(001)-oriented polar orthorhombic Hf₀.₅Zr₀.₅O₂ (space group Pca2_1) between short-circuited (110)-oriented molybdenum electrodes, 8 cation planes thick, ordered alloy, bcc Mo strained to fit the film, abrupt single-domain model, polarization counted from cubic fluorite, polarized from bottom to top, with one O vacancy in the outermost layer at the top interface, one per 79 Å², neutral cell, planes counted from the interface that the polarization points away from; r²SCAN+rVV10 (remark: not checked against measurements); cation ⟨q_Bader⟩ in cation layer 1: 2.45 e; cation ⟨q_Bader⟩ in cation layer 2: 2.67 e; cation ⟨q_Bader⟩ in cation layer 3: 2.67 e; cation ⟨q_Bader⟩ in cation layer 4: 2.67 e; cation ⟨q_Bader⟩ in cation layer 5: 2.67 e; cation ⟨q_Bader⟩ in cation layer 6: 2.67 e
amorphous SiO2 with 4.1 OH per nm², Mo(C6H6)2 adsorbed on a full inhibitor layer of bis(dimethylamino)dimethylsilane (bound by SiMe2(NMe2)2 + H* → SiC4H12N* + C2H7N; 2.1 per nm²), 1.45 nm² cell; ωB97M-V//r²SCAN+rVV10 (remark: not checked against measurements; a structure isn't fully relaxed; one patch of a glass that a learned potential made; the slab has a lower form); molecular E_ads, negative for exothermic adsorption: -0.83 eV
GaSb (gallium(III) antimonide), C_Ga defect, charge +1, no free-carrier scattering; PBEsol (partly with r²SCAN force constants) + T-matrix and Boltzmann transport (remark: the same calculation in r2SCAN missed its lab check on dopants that give free carriers; the defect's scattering is probably a little low; the host's gap nearly or wholly closes in this functional; sensitive to a small gap between the defect's levels); defect concentration for a 10% reduction in lattice thermal conductivity at 300 K: 1.8e+19 cm^-3; defect concentration for a 50% reduction in lattice thermal conductivity at 300 K: 3.3e+20 cm^-3
wurtzite AlN alloyed with Sc at 41.7% of cation sites, with Sc filling contiguous (0001) planes in turn, stress-free, Al28Sc20N48 cell; r²SCAN+rVV10 (remark: this method missed its lab check); thickness-mode electromechanical coupling coefficient kt²: 10.9 %
amorphous In-Ga-Zn-O (In:Ga:Zn = 2:1:3), O atom (bonded to 2 In, 1 Ga and 1 Zn; 3.79 Å from the defect) at interstitial H (charge -1; as a hydroxyl; nearest metals Zn at 2.4 Å, Ga at 2.5 Å, In at 2.7 Å, In at 2.7 Å and In at 2.7 Å); r2SCAN meta-GGA (remark: not checked against measurements; a learned potential made the glass; metals trap two of the electrons, and in HSE06 such forms are almost never as stable as charge +1; includes a lasting rearrangement of the glass; without the cell's charged background, about 0.2 eV higher per unit of positive charge; with the core hole its sign may differ); O 1s binding energy shift without final-state effects, relative to the O average in the defect-free film: 0.11 eV; initial-state oxygen 1s core-electron binding energy minus that of the same atom without the defect: 0.09 eV
e + ScCl₃(CO) → CO + ScCl₃+ + 2e (dissociative ionization, gas phase); r²SCAN-D4//ωB97X-D3(BJ) (remark: not checked against measurements); thermochemical threshold at 0 K: 11.36 eV
amorphous Si3N4 with 4.3 NH2 and 4.3 NH per nm², reaction Mo(CO)6 → Mo(CO)5* + CO at a full inhibitor layer of benzotriazole (bound by benzotriazole + NH2* → C6H4N3* + NH3; 3.4 per nm²), less one molecule per cell,, 1.16 nm² cell; r²SCAN+rVV10 (remark: one patch of a glass that a learned potential made; the slab has a lower form); q_B(reacting N, TS) from Bader charge analysis: -1.58 e; q_B(reacting Mo, TS) from Bader charge analysis: 1.45 e; q_B(reacting C, TS) from Bader charge analysis: 1.12 e
Zr(NMe2)4 adsorbed on Si(100)-(2×1), with one Cl on each dimer atom, coverage 0.85 per nm², reacted: split into ZrC6H18N3Cl (with Cl from the surface, unbound) and C2H6N (on Si), 1 Zr-N bond opened; rev-vdW-DF2//r²SCAN+rVV10 (remark: not checked against measurements; other products may be lower); reactive adsorption energy from the gas (negative if exothermic): -0.68 eV
amorphous InGaZnO4 of low density (5.24 g/cm³), O vacancy (charge +1; the missing O was bonded to 1 In, 1 Ga and 1 Zn; nearest metals In at 2.3 Å, Zn at 2.6 Å, Zn at 2.8 Å, Ga at 2.9 Å and In at 3.1 Å); r2SCAN meta-GGA (remark: not checked against measurements; a learned potential made the glass; it may ionize in a larger cell; this form is never the stable one in HSE06); standard deviation of the complete electron paramagnetic resonance line shape from hyperfine coupling to indium, gallium and hydrogen nuclei: 542.1 mT; residual In, Ga and H hyperfine-induced ESR width without the dominant nucleus (SD of the full spectrum about its centre): 25.2 mT; fractional spin participation ratio in a supercell of approximately 170 atoms: 0.035
CBrI⁺ formation from gas-phase CBrI₂ (e⁻ + CBrI₂ → CBrI⁺ + I + 2e⁻); ωB97M-V//ωB97X-D3(BJ) (remark: not checked against measurements); thermochemical threshold at 0 K: 10.23 eV
surface reaction CH₂C(O)O_ads → CHC(O)O_ads + H_ads on single-crystal Mo(110); rev-vdW-DF2 (remark: not checked against measurements); surface reaction energy ΔE, each adsorbate in its own cell: 0.02 eV
Ni(Me-amd)2 adsorbed on Ni(111), Me-amd: N,N'-dimethylacetamidinate; r²SCAN+rVV10//rev-vdW-DF2 (remark: the same calculation in rev-vdW-DF2 missed its lab check on binding energies); harmonic Gibbs free energy of adsorption at 10 Pa and 200 °C: -1.84 eV; harmonic Gibbs free energy of adsorption at 10 Pa and 300 °C: -1.43 eV; harmonic Gibbs free energy of adsorption at 10 Pa and 400 °C: -1.02 eV
wet-etch step in which aqueous HF₂⁻ and NH₄⁺ together break the Si-O bond of the SiO₂ model Si(OSiH₃)₂(OH)-OSiH₃, 3 further explicit waters, etchant at 1 mol/L, its parts already together, associative path; LC-ωPBE-D3(BJ)/SMD//B3LYP-D4 (remark: this method missed its lab check); Gibbs free energy of association of the separated reactants into the reactant complex at 25 °C: 20.7 kJ mol⁻¹; ΔG‡(TS1) vs. separated reactants (Si–F formation, 25 °C): 61.0 kJ mol⁻¹; G_rel of the 1st intermediate (adduct, T = 25 °C, referenced to separated reactants): 41.1 kJ mol⁻¹; free energy of the hydrogen-transfer transition state TS2 with respect to the isolated reactants at 25 °C: 45.6 kJ mol⁻¹; second-intermediate free energy referenced to the free reactants (adduct, 25 °C): 42.3 kJ mol⁻¹; Gibbs free energy of TS3 (Si-O bond cleavage) relative to the separated reactants at 25 °C: 54.0 kJ mol⁻¹
amorphous Ga-Zn oxide (Ga:Zn = 1:5), O atom (neighbours Zn at 1.95 Å (which has 4 O), Zn at 1.97 Å (4 O), Zn at 1.97 Å (4 O), Zn at 2.00 Å (4 O)), defect-free, quenched sample 2; HSE06 ΔSCF on r²SCAN geometries (remark: not checked against measurements; a learned potential made the glass); O 1s binding energy relative to the average for oxygen in the defect-free film: -0.32 eV
reaction Co(acac)* + H* → Co* + Hacac* on Co(0001), Hacac: acetylacetone (enol), acac: acetylacetonate; RPBE//rev-vdW-DF2 (remark: only an estimate, as no saddle converged); E_TS − E_IS, with the reactants adsorbed separately as the initial state: 1.26 eV
the reaction CH2C(CH2)CHO* + O* → CH2C(CH2)CO* + OH* on Ru(0001); harmonic transition-state theory on r²SCAN+rVV10//rev-vdW-DF2 (remark: the same calculation in rev-vdW-DF2 missed its lab check on barriers); log10 of the forward rate coefficient in s⁻¹ per surface site at 200 °C, for unit coverages of the reactants: -2.6; log10 of the forward rate coefficient in s⁻¹ per surface site at 300 °C, for unit coverages of the reactants: 0.2; log10 of the forward rate coefficient in s⁻¹ per surface site at 400 °C, for unit coverages of the reactants: 2.2; log10 k_b (s⁻¹ per site, unit coverages) at 300 °C: 4.2
O vacancy decorated with 2 H atoms near the amorphous Al₂O₃/amorphous InGaZn₄O₇ interface, 1.0 Å into the amorphous InGaZn4O7 from interface 1; r2SCAN meta-GGA (remark: one site in one model; a metastable level in HSE06; the glass itself may hold the carrier; the same calculation in HSE06 missed its lab check); E_t − E_v (+1/0), a-InGaZn₄O₇: 0.28 eV
MgCl₂(10-14) facet, ligand transfer Cl* + Sn(acac)2 → acac* + SnCl(acac), which hands acac to a top Mg atom (originally bonded to 5 Cl), 1.56 nm² cell; rev-vdW-DF2//r²SCAN+rVV10 (remark: not checked against measurements); E_ads before reaction (negative = bound): -1.58 eV; energy of reaction between the separated reactants and the separated products: -0.59 eV; reaction energy from the separated reactants to the adsorbed products, before desorption: -0.99 eV; E_des(product): 0.39 eV
Hhfac adsorbed on Rh(111), Hhfac: hexafluoroacetylacetone (enol); rev-vdW-DF2; ΔZPE of adsorption: -0.03 eV; net Bader charge of the adsorbate: -0.74 e; adsorption-induced work function change at a coverage of one adsorbate per 1.57 nm²: 0.16 eV; wavenumber of the stiffest harmonic adsorbate mode: 3054 cm^-1
(0001) surface of titanium carrying 3.4 F per nm² on the terrace, etch step *TiF3 + *F → TiF4(g) (the Ti is an adatom, and takes F from the terrace), 1.19 nm² cell; transition-state theory on r²SCAN+rVV10 (remark: not checked against measurements; a higher saddle may lie on the way; r2SCAN+rVV10's magnetism here may be an artefact; the products lie above the transition state); log10 k for crossing the barrier at 25 °C (k in s⁻¹): 3.9; log10 k for crossing the barrier at 250 °C (k in s⁻¹): 7.9; log10 k for crossing the barrier at 600 °C (k in s⁻¹): 10.0
amorphous In-Ga-Zn-O (In:Ga:Zn = 2:2:1), Ga atom (bonded to 6 O; 3.34 Å from the defect) at interstitial H (charge -1; as a hydroxyl; nearest metals Zn at 2.4 Å, In at 2.7 Å, In at 2.8 Å, Ga at 2.9 Å and In at 3.1 Å); r2SCAN meta-GGA (remark: such values missed their lab check; a learned potential made the glass; metals trap two of the electrons, and in HSE06 such forms are almost never as stable as charge +1); ⁷¹Ga quadrupolar coupling constant C_Q: 6.6 MHz; quadrupolar asymmetry: 0.64
free pair of neutral helium and silicon atoms, lowest electronic state found, spin-unrestricted; scalar-relativistic r²SCAN; excess of α over β electrons at an interatomic distance of 0.05 Å: 2; excess of α over β electrons at an interatomic distance of 0.07 Å: 2; excess of α over β electrons at an interatomic distance of 0.1 Å: 2; excess of α over β electrons at an interatomic distance of 0.125 Å: 2; excess of α over β electrons at an interatomic distance of 0.15 Å: 2; excess of α over β electrons at an interatomic distance of 0.2 Å: 2
sublimation 1/2 Al2(C6H11O)2Cl4(s) → AlC6Cl2H11O(g) (C6H11O has SMILES [O-]C1CCCCC1), molecular crystal, space group P-1, 1 formula unit per primitive cell; r²SCAN-D4//rev-vdW-DF2 (remark: the same calculation in rev-vdW-DF2 missed its lab check on differences between like compounds); static sublimation energy without vibrational contributions: 225.3 kJ mol⁻¹; enthalpy of sublimation at 298 K: 219.8 kJ mol⁻¹
one N atom replacing one O atom in a-In₂O₃, at an O site originally bonded to In at 2.10 Å, In at 2.18 Å, In at 2.21 Å, In at 2.22 Å, Fermi level at the conduction band minimum, against ½N2 and ½O2; HSE06 hybrid DFT (remark: a learned potential made the glass; not checked against measurements, and a related check on crystals missed; a single hole may be bound too weakly; one site in one model); defect formation energy, q = 0: 4.68 eV